Computed values

[r²SCAN with half a core hole] a-In–Ga–Zn–O with cation ratio In:Ga:Zn = 2:2:1, O atom (neighbours Ga at 1.85 Å (which has 4 O), Ga at 1.87 Å (5 O), Ga at 2.07 Å (5 O)), quenched sample no. 3, free of defects, convolved with a 1 eV broadening function, energies calibrated on the observed peak of ZnO (remark: such values missed their lab check; a learned potential made the glass): rising-edge energy at 0.25 Mb in the O K-edge absorption spectrum = 532.57 eV, E_centroid (O K-edge XAS, 528–548 eV) = 538.98 eV, energy of the 1st of 4 peaks in the oxygen K-edge X-ray absorption spectrum = 535.2 eV, hν at the 2nd of 4 O K-edge absorption maxima = 538.2 eV, O K-edge photoabsorption peak location (no. 3 of 4) = 540.1 eV, X-ray absorption peak energy Ep (O K edge, 4th of 4 peaks) = 545.4 eV
[hybrid DFT (HSE06)] polar o-HfO2 with 12.5% of the cations replaced by Bi and 3.12% of the O sites left vacant as compensation, cell and ions relaxed to zero stress, single Hf28Bi4O62 SQS cell (remark: not checked against measurements): Hill bulk modulus, BH = 164 GPa, GH = 86 GPa
[PBE0-D3(BJ)] gas-phase reaction SnMe3(OMe) → SnMe2(OMe) + Me: DH_298 (bond dissociation enthalpy) = 278.3 kJ/mol, reaction entropy change at 298 K, 1 bar = 160 J/(mol K)
[r²SCAN+rVV10] GaAs(110), with one OH on each top Ga and one H on each top As, etch step *Ga + *OH + HI(g) → *Ga-I + H2O(g) (HI turning OH into H2O), simulation cell with a 1.35 nm² cross-section parallel to the surface (remark: not checked against measurements; a higher saddle may lie on the way; the saddle covers only a later part of the step; the surface is metastable, as it has a lower form): reaction barrier with respect to the path's starting point = 0.09 eV, transition state energy with respect to the separated reactants = -1.02 eV, highest overall barrier between any state and a later state, with the desorption step counted = 0.55 eV
[HISS] Si (elemental silicon), carbon-copper pair (C_Si–Cu_i), M_tot = 1 μ_B at q = 0, M_tot = 0 μ_B at q = -1, metastable state at q = 0 (remark: one charge is never the lowest (negative U); the pair isn't bound at some charges; this method missed its lab check): charge-state transition level (−1/0) referenced to the VBM = 0.94 eV, charge-state transition level (−1/0) under the CBM = 0.49 eV
[transition-state theory on optB88-vdW//r²SCAN+rVV10] amorphous Si3N4 with surface densities of 4.3 NH2 and 4.3 NH per nm², TiI4 adsorbed, cell footprint 1.16 nm² (remark: not checked against measurements; one patch of a glass that a learned potential made; the slab has a lower form): kB T² d ln k_des/dT for molecular desorption at 250 °C = 1.22 eV, log10 of the rate constant for non-dissociative desorption in s⁻¹ at 150 °C = 3.4, log10 of the rate constant for non-dissociative desorption in s⁻¹ at 250 °C = 6.2, log10 of the rate constant for non-dissociative desorption in s⁻¹ at 350 °C = 8.0, log10 of the rate constant for non-dissociative desorption in s⁻¹ at 450 °C = 9.3
[hybrid DFT (HSE06)] interstitial O in amorphous In-Ga-Zn-O with an In:Ga:Zn atomic ratio of 3:2:1, site whose relaxed q = 0 state is a peroxy group, bonds in Å: first O to Ga 1.86 and In 2.18, second O to Ga 2.16 and In 2.17 (remark: a learned potential made the glass; not checked against measurements, and a related check on crystals missed; a single hole may be bound too weakly; one site in one model; includes a lasting rearrangement of the glass): effective electron–electron correlation energy U = -0.79 eV
[r²SCAN+rVV10] otherwise clean mixed-dimer InP(001)-(2×4) surface, reaction C2H5* → H* + C2H4(g) (β-hydride elimination; the group's β H atom goes to a surface P atom that is bonded to its site) at the two atoms of one dimer (In-C2H5 and bare P), cell cross-section 2.77 nm² parallel to the surface (remark: not checked against measurements): overall reaction energy, products separated = 0.70 eV, reaction energy with products still adsorbed = 0.61 eV, desorption energy E_des (gaseous product) = 0.09 eV
[RPBE//rev-vdW-DF2] CNC(CH2)NC adsorbed on Ru(0001) precovered with 7.9 CH per nm², 1.02 nm² cell (remark: the same calculation in rev-vdW-DF2 missed its lab check on clean surfaces; the layer rearranges into a lower form than its reference; the layer has a lower arrangement that the search missed): E_form (ref. CH4(g), NH3(g), H2(g)) = 8.24 eV, ΔE_ads relative to the clean surface (positive = weaker adsorption) = 0.83 eV
[RPBE on rescaled rev-vdW-DF2 geometries] O at a subsurface interstitial site of Cu(111), O areal density 2.0 nm⁻², energetically preferred site in the top 2.15 Å of the solid (remark: the same calculation in rev-vdW-DF2 missed its lab check on pure metals): E_abs(O) relative to gas-phase H2O minus H2 (negative = energetically favorable) = 2.43 eV, energy relative to the O adatom = 1.45 eV
[rev-vdW-DF2 with HSE06 band edges] Ge (germanium), phosphorus at a substitutional site, atoms exchanged with reservoirs of the pure elements (remark: an unsure finite-size correction; not checked against measurements): defect formation energy at mid-gap = 0.37 eV, equilibrium charge state for a mid-gap Fermi level = 1 e
[r²SCAN+rVV10] OH-terminated α-cristobalite SiO2(101) with 4.9 single Si-OH groups per nm², band of the bend of OH bonded to Hf and Si (the lower in wavenumber of 2 such; one mode per cell) at the reacting site before the step Hf-O-H* + HfCl4 → Hf-O-HfCl3* + HCl (earlier: HfCl4 binds at O-H and loses Cl as HCl, then H2O replaces the grafted group's Cl with OH, releasing HCl (three times)), cell covering 1.6 square nanometres (remark: less sure, as it couples to atoms that were held): participation of the named motion in the band = 60 %
[B2GP-PLYP-D3(BJ)//ωB97X-D3(BJ)] gas-phase dissociative electron attachment e⁻ + MoO(acac) → MoO + acac⁻, acac: acetylacetonato (remark: not checked against measurements; a ground state's spin is unsure): reaction threshold energy from thermochemistry at 0 K = 2.53 eV
[G0W0@r²SCAN + r²SCAN relaxation energies] rhombohedral YOF (space group R-3m), interstitial C (remark: a lower state may be missing; the host's gap may be too narrow; not converged with the cell's size; not checked against measurements): charge-state transition level (+1/+2) referenced to the VBM = 3.63 eV, charge-state transition level (0/+1) referenced to the VBM = 4.48 eV
[r²SCAN ΔSCF on r²SCAN+rVV10 geometries] hydroxylated monoclinic HfO2(-111), with 2.3 terminal OH and 2.3 bridging OH per nm², Si atom (in C3H9Si; bonded to 3 C, and to O of the surface) of the adsorbed product of the step O-H* + SiMe3Cl → O-SiMe3* + HCl, coverage 0.76 per nm² (remark: its lab check passed, but had no case like this; the product may have lower forms): Si 2p3/2 BE (vs. E_vac of the adsorbate-free surface, one-point calibration to experiment) = 105.39 eV
[rev-vdW-DF2] dissociation step *CH2CNC → *CH2C + *CN on the (100) facet of CoSi terminated by both Co and Si (remark: not checked against measurements): ΔrE for separately adsorbed species = 0.43 eV
[RPBE//rev-vdW-DF2] MoCl3 adsorbed on Si-terminated Mo5Si3(110) (remark: the same calculation in rev-vdW-DF2 missed its lab check): energy of adsorption (negative = exothermic) = -3.22 eV, formation energy with Mo(s), HCl(g) and H2(g) as reference states = -2.65 eV
[r²SCAN+rVV10] rutile TiO2 with 1 Ti replaced by Al and 1 by Ta in a supercell of 8 formula units, most stable configuration considered, (110) epilayer with +2% biaxial strain, P1 symmetry, undistorted rutile axes ordered so that a ≤ b (remark: not checked against measurements; for one orientation of the dopants; undoped rutile TiO2 comes out much too soft; includes local shifts around the defects): polar displacement parallel to a averaged over titanium sites = 0.024 angstrom, mean Ti polar displacement along the b axis = 0.046 angstrom, average polar displacement of Ti along c = 0.045 angstrom
[DFT (r2SCAN)] interstitial O at the asymmetric 48.9° Σ51 (1 -4 0)/(-10 -2 7) grain boundary in bcc Mo, 121 sites prescreened with a machine-learned potential, this one at rank 102 from the most stable, 0.81 solute atoms per square nanometre (remark: not checked against measurements): energy of segregation from the most favorable bulk Mo site (negative for exothermic segregation) = -0.55 eV
[DFT-LDA] AlN:Ca,Si (12.5 and 12.5 cat%, respectively), layered hexagonal structure with the layers fixed flat, cell and ions relaxed to zero stress, single Al36Ca6Si6N48 SQS cell (remark: not checked against measurements): ΔE vs. wurtzite (B4) = 221.3 meV per formula unit
[ωB97M-V//ωB97X-D3(BJ)] gaseous SnMe3(OH), name: hydroxotrimethyltin: weight of C-centered 2p orbitals in the vertical-ionization hole orbital = 50 %, weight of O-centered 2p orbitals in the vertical-ionization hole orbital = 33 %, weight of Sn-centered 5p orbitals in the vertical-ionization hole orbital = 7 %, rms radius of the orbital vacated by ionization without geometry relaxation = 2.1 angstrom
[ωB97M-V/SMD//B3LYP-D4] H2PO4⁻-induced splitting of the Si–N bond of the water-solvated silicon nitride cluster Si(OH)3-N(SiH3)2, 3 extra explicit H2O, [etchant] = 1 M, associative pathway (remark: this method missed its lab check): Gibbs free energy of the product complex relative to the separated reactants at 25 °C = -16.6 kJ/mol
[PBE0-D3(BJ)//ωB97X-D3(BJ)] dissociative ionization of gaseous BH2(NH3) into BH(NH3) + H⁺ + 2 e⁻ by electron impact (remark: not checked against measurements; a ground state's spin is unsure): reaction threshold energy from thermochemistry at 0 K = 17.94 eV
[DFT (r2SCAN)] single Cu impurity atom in glassy SiO2 with 1 OH group to 6 Si, total cell charge -1, mean over cells of the lowest-energy site (remark: the glass is a bond-switching model): Bader charge on the Cu atom = 0.48 e, total magnetic moment = 0 μ_B